DFT results

PBEsol predicts that La4PoTe3 (space group Pm-3m) has a mean density of states in a window of roughly ±0.4 eV centred on EF of 0.677 states/eV per atom, an ω_max(Γ) of the simulation cell of 150.4 cm⁻¹ and a mixing energy relative to LaPo and LaTe in the Fm-3m structure of 6.102 meV atom⁻¹. PBEsol predicts that Au substituting for P in Mg2PN3 (space group Cmc21) (25% Au) has a net spin magnetisation per cell of 1.999 μB and a largest single-site spin moment (m_max) of 0.469 μB. PET-OMAD-S (machine-learned potential) gives substitutional Nb on the W site (NbW) in W2ReO9 (space group Cmmm) (1/4 substitution) a substitutional energy of -1.09 eV. MACE-MPA-0 (machine-learned potential) gives Ag3AuAl2 (space group Amm2) an atomic volume of 16.8 Å³ per atom. BLYP predicts that lacunar spinel V4GeSe8 (space group F-43m) (remark: doubtful: it includes the strain energy of another functional's geometry) has a heat of formation of -0.55 eV/atom. HSE06 predicts that WRh3(10-11) surface (space group P63/mmc) (d_slab = 9.6 Å) has a mean density of states in a window of roughly ±0.2 eV centred on EF of 0.709 states/eV per atom. HSE06 gives La5CoAu2 (space group Pbam) (remark: doubtful: it includes the strain energy of another functional's geometry) a heat of formation of -0.41 eV/atom. r2SCAN predicts that Cu3Ni3Sn2 (space group Pm) has an average bond length from Cu to its 12 closest atoms of 2.650 Å and an average bond length from Ni to its 12 closest atoms of 2.651 Å. r2SCAN gives a thin (11-20)-oriented layer of GdCuO2 (thickness t ≈ 7 Å (ordered-cell indices), La substitution at the outermost Gd sites) a magnetic moment of 0.88 μB/atom. r2SCAN gives VNi5 (space group Cmmm) an atomic volume of 10.7 Å³ per atom. r2SCAN predicts that substitutional Al on the Mg site (AlMg) (site 2 of 3) in Mg5RhCu4 (space group P4/mmm) (1/20 substitution) (remark: doubtful) has a substitutional energy of -0.47 eV. PBEsol predicts that substitutional Al on the Si site (AlSi) (site 4 of 5) in Si5CGe4 (space group Cm) (1/20 substitution) has a cell parameter a of 19.77 Å, a b-axis length of 3.693 Å, a cell length c of 5.351 Å, an average bond length at the dopant site (4 nearest neighbors) of 2.394 Å and a volume change per atom of 0.447 %. mBEEF predicts that the (001) surface of RuRh4 (space group I4/m) (5.7 Å film) has a mean density of states in a window of roughly ±0.2 eV centred on EF of 1.415 states/eV per atom. PBEsol gives YGaF6(001) surface (space group Fm-3m) (d_slab = 16.2 Å) an electron affinity of 3.62 eV. HISS gives Hf2VRh5 (space group Pbam) a mean density of states in a window of roughly ±0.4 eV centred on EF of 0.405 states/eV per atom. optPBE-vdW predicts that a neutral In vacancy (10-fold site) in PtIn5 (space group I4/mcm) (24-atom cell, Pt-rich) (remark: doubtful: it includes the strain energy of another functional's geometry) has an E_form of -0.27 eV. r2SCAN gives neutral Ti on the Ta site (TiTa) in TiTaC (space group P3m1) (27-atom host supercell, chemical potentials taken from the elemental phases) an E_form of -0.05 eV. PBEsol+U gives the (001) surface of TiGeO4 (space group P21/c) (9.8 Å film) (remark: doubtful: it includes the strain energy of another functional's geometry) a surface energy γ of 1.42 J/m2. LDA gives ordered Ga0.5Al1.5NAs (space group Pm) a mean density of states in a window of roughly ±0.4 eV centred on EF of 0.054 states/eV per atom. HSE06 predicts that Zr3Ag (space group Pm-3n) has a mean density of states in a window of roughly ±0.4 eV centred on EF of 0.826 states/eV per atom. HSE06 gives Y2ScTe2(100) surface (space group P4/mbm) (d_slab = 12.0 Å) (remark: doubtful: it includes the strain energy of another functional's geometry) a surface energy γ of 0.81 J/m2. r2SCAN gives a neutral Cr interstitial in CrAu3 (space group I4/mmm) (32-atom cell) (remark: doubtful) a mean density of states in a window of roughly ±0.4 eV centred on EF of 0.316 states/eV per atom, a spin polarization around the Fermi energy of -3.63 %, a net spin magnetisation per cell of 3.86 μB and a largest single-site spin moment (m_max) of 4.037 μB. PBEsol gives the (11-20) surface of Ti2Ta2Ru3Cu (space group R3m) (6.6 Å film) a mean density of states in a window of roughly ±0.2 eV centred on EF of 0.849 states/eV per atom. HSE06 gives Sc2Ni3Si (space group P63/mmc) a mean density of states in a window of roughly ±0.4 eV centred on EF of 0.388 states/eV per atom. vdW-DF-C09 gives B19 WIr (space group Pmma) a mean density of states in a window of roughly ±0.2 eV centred on EF of 0.615 states/eV per atom and an average electron speed at the Fermi level of 5.871 10⁵ m/s. HSE12 predicts that the (010) surface of MgSnZn2O4 (space group Cm) (8.4 Å film) (remark: doubtful: the cells may differ in a second way, such as a distortion that only some of them made, so their differences needn't come from the stated change) has a computed bandgap of 2.17 eV. r²SCAN+rVV10+SOC gives a neutral vacancy on the Pt sublattice (VPt) (site 1 of 2) in Pt2Ni12Si7 (space group P-6) (42-atom host supercell, chemical potentials taken from the elemental phases) (remark: doubtful: it includes the strain energy of another functional's geometry) an E_form of 1.09 eV. PBEsol predicts that substitutional I on the Te site (ITe) (site 2 of 2) in Zn7S5Te2 (space group Cm) (with 16.7% iodine) has a computed largest Eg near the Fermi energy of 0.928 eV and a computed energy of the lowest unoccupied state relative to the highest occupied state of 0.000 eV. r2SCAN predicts that ZnIn2SnSb4(100) surface (space group I-42m) (d_slab = 12.8 Å) has an electron affinity of 4.52 eV. PBEsol predicts that Ag substituting for Ni (next to 4 Co, 4 Fe and 4 Ni) in MnFeCo2Ni4 (space group P4mm) (1 in 16) has a mean density of states in a window of roughly ±0.4 eV centred on EF of 1.106 states/eV per atom, a spin polarization around the Fermi energy of -5.65 %, a net spin magnetisation per cell of 42.19 μB and a largest single-site spin moment (m_max) of 2.879 μB. r2SCAN gives ordered Ba2Hf0.5Zr0.5O4 (space group Cmmm) a harmonic average of the effective mass of holes over crystal directions of 1.540 m_e and a mixing energy relative to Ba2ZrO4 and Ba2HfO4 in the I4/mmm structure of -0.113 meV atom⁻¹. HSE06 gives substitutional Se on the S site (SeS) (site 3 of 6) in MgCd2Zn3S6 (space group P3m1) (1/24 substitution) (remark: doubtful: it includes the strain energy of another functional's geometry) a substitutional energy of 0.22 eV.